First-principles data

Formula & Space group & System & Method & Calculated band gap [eV] \\
\hline
Ni2ZnGe & Fm-3m & at 3 GPa & r2SCAN & 0.00 \\